First-principles data

AgBi2SbS6 [No. 146] / r2SCAN+rVV10 / average QTAIM charge of Ag: 0.44 e / average QTAIM charge of Bi: 1.40 e / average QTAIM charge of Sb: 1.71 e / average QTAIM charge of S: -0.82 e
intermetallic Gd3Co [No. 62] / DFT (r2SCAN) / nearest-neighbour bond length d(Gd–Co): 2.70 Å
BaLaSe2F [No. 129] / r2SCAN+rVV10 / in-plane (ab) hole effective mass: 1.2 m_e
intermetallic LaPtAuSn2 [No. 129] / DFT (r2SCAN) / 5d orbital population per La atom (occupied states): 2.1 / occupied La 5d band center relative to the Fermi level: -2.36 eV / 4f orbital population per La atom (occupied states): 0.2 / occupied La 4f band center relative to the Fermi level: -1.65 eV / 5d orbital population per Pt atom (occupied states): 9.0 / occupied Pt 5d band center relative to the Fermi level: -3.83 eV
Cs4LaAc3Te8 (cesium lanthanum actinium telluride) [No. 166] / r2SCAN+rVV10 / mean Cs Bader volume: 41.7 Å^3 / mean La Bader volume: 24.4 Å^3 / mean Ac Bader volume: 27.9 Å^3 / mean Te Bader volume: 55.0 Å^3
CaIrPtGe2 (calcium iridium platinum germanide) [No. 129] / DFT (r2SCAN) / cell volume per atom: 18.3 Å³/atom
FrReO4 (francium rhenium oxide) [No. 88] / hybrid DFT (HSE06) / theoretical energy gap: 5.96 eV
RaBiO(BO3) [Pnma] / DFT (r2SCAN) / formation energy per atom: -2.36 eV per atom
MnUF6·3H2O [No. 15] / r2SCAN+U / net magnetization: 0.47 T
intermetallic Sc3GaAl2 [No. 123] / DFT (r2SCAN) / absorption cross section per particle volume (C_abs/V) for a small sphere immersed in water, 400 to 700 nm: 13 μm²/μm³ / absorption cross section per particle volume (C_abs/V) for a small sphere immersed in water, 700 to 1350 nm: 3.0 μm²/μm³
Cs2NpPu2Se6 (cesium neptunium plutonium selenide) [No. 12] / r2SCAN+rVV10 / neptunium site moment: 3.17 μ_B / plutonium site moment: 4.79 μ_B
barium orthosilicate (Ba2SiO4) [No. 62] / DFT (r2SCAN) / electron DOS mass m_de: 0.71 m_e / N_C (300 K): 1.5e+19 cm^-3 / ΔE to next CB: 0.26 eV / effective hole mass: 2.2 m_e / hole density-of-states effective mass: 2.4 m_e / effective density of states for holes at T = 300 K: 9.6e+19 cm^-3
intermetallic MgRhAl11 [No. 12] / DFT (r2SCAN) / R(450 nm): 77 % / R(550 nm): 78 % / R(633 nm): 78 % / R(650 nm): 78 %
intermetallic Cu2Au6Zn [No. 136] / DFT (r2SCAN) / mean Cu Bader volume: 11.3 Å^3 / mean Au Bader volume: 18.2 Å^3 / mean Zn Bader volume: 10.6 Å^3
Ba3TiO5 (barium titanium oxide) [No. 140] / GW (G₀W₀@r2SCAN) / theoretical energy gap: 4.79 eV
AlVMoO6 (aluminum vanadium molybdenum oxide) [No. 102] / r2SCAN+U / modulus of rigidity (G): 133 GPa / E: 340 GPa / Poisson's coefficient ν: 0.27 / theoretical density: 5.01 g/cm3 / bulk modulus: 251 GPa / universal elastic anisotropy index: 0.81